Calculated properties

Within r2SCAN-D4/SMD//B3LYP-D4 with 12 explicit outer waters, the [Co(SO4)(H2O)5]⁺/⁰ couple in water (ligand, in any protonation state: sulfate) (remark: the method's mean absolute error on like measurements is 0.30 V) is found to have a standard reduction potential vs. SHE of 0.97 V.

the aqueous half-reaction [CuBr(H2O)4]⁺ + e⁻ ⇌ [CuBr(H2O)3] + H2O was studied in LC-ωPBE-D3(BJ)/SMD//B3LYP-D4 with no outer waters and a literature proton hydration energy (remark: the same calculation in ωB97M-V/SMD missed its lab check; the method's mean absolute error on like measurements is 0.44 V), where its standard reduction potential vs. SHE equals 0.76 V.

the aqueous half-reaction [Ru(OH)2(H2O)4]⁺ + e⁻ ⇌ [Ru(OH)2(H2O)4] was studied in ωB97M-V/SMD//B3LYP-D4 with 12 explicit outer waters (remark: the method's mean absolute error on like measurements is 0.19 V), where its standard reduction potential vs. SHE equals -0.59 V.

the aqueous half-reaction [SeO3(OH)]⁻ + 2 H⁺ + 2 e⁻ ⇌ [SeO2(OH)]⁻ + H2O was studied in PBE0-D3(BJ)/SMD//B3LYP-D4 with 12 explicit outer waters (remark: the method's mean absolute error on like measurements is 0.19 V), where its standard reduction potential vs. SHE equals 0.87 V.

Within ωB97M-V/C-PCM//B3LYP-D4 with no outer waters and a literature proton hydration energy, the aqueous half-reaction [RuO2(OH)(H2O)2]⁺ + H2O + 2 e⁻ ⇌ [Ru(OH)5(H2O)]⁻ (remark: the same calculation in ωB97M-V/SMD missed its lab check; a closed shell was kept, though an open one is lower) is found to have a standard reduction potential vs. SHE of 1.31 V.

Within LC-ωPBE-D3(BJ)/SMD//B3LYP-D4 with no outer waters, the aqueous half-reaction [RuO(H2O)5]²⁺ + H⁺ + e⁻ ⇌ [Ru(OH)(H2O)5]²⁺ (remark: the same calculation in ωB97M-V/SMD missed its lab check; the method's mean absolute error on like measurements is 0.44 V) is found to have a standard reduction potential vs. SHE of 1.23 V.

the aqueous half-reaction [Co(NH3)6]³⁺ + e⁻ ⇌ [Co(NH3)6]²⁺ was studied in LC-ωPBE-D3(BJ)/SMD//B3LYP-D4 with no outer waters and a literature proton hydration energy (remark: the same calculation in ωB97M-V/SMD missed its lab check; the method's mean absolute error on like measurements is 0.44 V), where its standard reduction potential vs. SHE equals 0.22 V.

Within r2SCAN-D4/SMD//B3LYP-D4 with no outer waters and a literature proton hydration energy, the aqueous half-reaction [Cu(C2H4NO2)2(H2O)] + e⁻ ⇌ [Cu(C2H4NO2)2]⁻ + H2O (ligand, in any protonation state: glycinate) (remark: the same calculation in ωB97M-V/SMD missed its lab check; the method's mean absolute error on like measurements is 0.26 V) is found to have a standard reduction potential vs. SHE of -0.63 V.

Within ωB97M-V/SMD//B3LYP-D4 with no outer waters and a literature proton hydration energy, the aqueous half-reaction [VF3(H2O)3] + e⁻ ⇌ [VF3(H2O)3]⁻ (remark: this method missed its lab check; the method's mean absolute error on like measurements is 0.49 V) is found to have a standard reduction potential vs. SHE of -1.34 V.

Within ωB97M-V/SMD//B3LYP-D4 with 12 explicit outer waters, the aqueous half-reaction [MoOF5]²⁻ + H⁺ + e⁻ ⇌ [MoF5(OH)]²⁻ (remark: the method's mean absolute error on like measurements is 0.19 V) is found to have a standard reduction potential vs. SHE of -0.16 V.

Within LC-ωPBE-D3(BJ)/SMD//B3LYP-D4 with no outer waters and a literature proton hydration energy, the aqueous half-reaction [Cu(C10H12N2O8)]²⁻ + H2O + e⁻ ⇌ [Cu(C10H12N2O8)(H2O)]³⁻ (ligand, in any protonation state: ethylenediaminetetraacetate) (remark: the same calculation in ωB97M-V/SMD missed its lab check; the method's mean absolute error on like measurements is 0.44 V) is found to have a standard reduction potential vs. SHE of -0.90 V.

the aqueous half-reaction [Sn(OH)2(H2O)4]²⁺ + 2 e⁻ ⇌ [Sn(OH)2(H2O)] + 3 H2O was studied in PBE0-D3(BJ)/SMD//B3LYP-D4 with no outer waters and a literature proton hydration energy (remark: the same calculation in ωB97M-V/SMD missed its lab check; the method's mean absolute error on like measurements is 0.38 V), where its standard reduction potential vs. SHE equals 0.48 V.